DFT results

VASP (HSE06, coarse mesh) gives AlIn3Sb4 under +1.4% strain a log10 of the direct eeh Auger coefficient of -28.58 cm⁶/s, a log10 of the direct hhe Auger coefficient of -28.83 cm⁶/s and an energy offset of the lowest satellite valley (X or L) of 0.412 eV.